DFT results

r2SCAN0 predicts that MgSeO4 [Cmcm] (on the lattice of MgCrO4) has a calculated energy band gap of 6.17 eV.